Simulation summary

Formula; Symmetry; System; Method; Remark; Result
gaseous RhCl(PF3)2; -; 10 Pa in 100 Pa of N2; r2SCAN-D4//PBE0-D3(BJ); not checked against measurements; "log10 of the equilibrium monomer fraction at 100 °C, per formula unit -9.4; log10 of the equilibrium monomer fraction at 200 °C, per formula unit -5.8; log10 of the equilibrium monomer fraction at 300 °C, per formula unit -3.5; log10 of the equilibrium monomer fraction at 400 °C, per formula unit -1.9"
CH4 adsorbed on GaN(0001), with three F for every four top Ga atoms; -; coverage 0.95 per nm², intact; r2SCAN+rVV10 in VASP; "not checked against measurements; the slab has an unscreened polarization field; a bond of the surface opens"; electronic adsorption energy ΔE_ads, exothermic negative -0.29 eV
hydroxylated α-Al2O3(0001) (15.3 bridging OH/nm²); -; "band of the rock of CH3 bonded to Si (mixed with the antisymmetric Si-C stretch of CH3 bonded to Si; the 3rd highest in wavenumber of 3 such; 2 modes per cell) at the reacting site before the step O-SiMe3* + AlMe3 → O-AlMe2* + SiMe4 (earlier: SiMe3(NMe2) binds at O-H and loses NMe2 as HNMe2), 1.4 nm² cell"; DFT-PBEsol; such values missed their lab check in r2SCAN+rVV10; intensity-weighted average harmonic wavenumber 637 cm-1
4H-SiC(0001) with every top Si atom capped by one OH; -; reaction O-H* + SiH3(NiPr2) → O-SiH3* + HNiPr2 (first ligand exchange), 0.98 nm² cell; RPBE//r2SCAN+rVV10; "r2SCAN+rVV10 missed its lab check on barriers; a higher saddle may lie on the way; a lower path may exist; on the hexagonally stacked one of this polytype's two terraces"; "ΔE‡ (from the adsorbed state) 1.23 eV; transition-state energy relative to the separated reactants 1.57 eV"
reaction AlH(CH3)2Cl* + NiCl* → Al(CH3)2Cl* + NiHCl* on the Al-terminated Ni2Al3(10-11) surface; -; -; harmonic transition-state theory on RPBE//rev-vdW-DF2; no saddle was found on the path; "common logarithm of the rate constant of the forward reaction in s⁻¹ per site, at 200 °C and unit coverages 7.3; common logarithm of the rate constant of the forward reaction in s⁻¹ per site, at 300 °C and unit coverages 8.3; common logarithm of the rate constant of the forward reaction in s⁻¹ per site, at 400 °C and unit coverages 9.1; 300 °C reverse rate constant per site at unit coverages, log10(k/s⁻¹) 10.4"
α-quartz silica; P3_221; Zr-Hf pair (Zr_{Si}–Hf_{Si}), charge +1, spin 1/2, about C1 symmetry, nucleus: Si with 4 O at 1.60 to 1.62 Å, 3.28 Å from the atom with the most spin; DD-PBE0 on HSE06 geometries; -; site spin magnetisation (Voronoi-cell integration) 0.000 electrons
clean amorphous HfO2 after replacing O with 2 Br at 2.5 nm⁻²; -; recoil ejection of Hf from the surface, kick along the outward normal to the Hf atom, which has 3 Hf-O and 4 Hf-Br bonds to the surface and lies 1.62 Å below the highest atom, 1.19 nm² cell at 0 K; r2SCAN molecular dynamics; "not checked against measurements; a learned potential made the glass"; "kinetic energy left in the outward centre-of-mass motion of HfBr4 once free of the surface, estimated for a recoil of 12.94 eV 0.96 eV; kinetic energy left in the outward centre-of-mass motion of HfBr4 once free of the surface, estimated for a recoil of 21.56 eV 6.44 eV; kinetic energy left in the outward centre-of-mass motion of HfBr4 once free of the surface, estimated for a recoil of 30.49 eV 9.52 eV"
thermal ALD of TiSi on Si-terminated TiSi(210) (axes b < c < a) from Ti(N(CH3)2)4, then SiH3CH3; -; doses: 10 Pa for 2 s then 100 Pa for 10 s, with 5 s purges; a mean-field microkinetic model on RPBE//rev-vdW-DF2 (worse than guessing on published processes); "this model missed its lab check; growth from the precursor alone may be false; the model has no sink for the precursor's carbon, so any that stays limits growth; saturation is unsure, as dense layers rebuild the surface; no growth of TiSi, with solid C favoured; that may be false, as this functional puts deposition too far uphill"; "net Si growth per cycle at 100 °C 0.00 atoms/nm²; net Ti growth per cycle at 100 °C 0.00 atoms/nm²; net Si growth per cycle at 200 °C 0.00 atoms/nm²; net Ti growth per cycle at 200 °C 0.00 atoms/nm²; net Si growth per cycle at 300 °C 0.00 atoms/nm²; net Ti growth per cycle at 300 °C 0.00 atoms/nm²"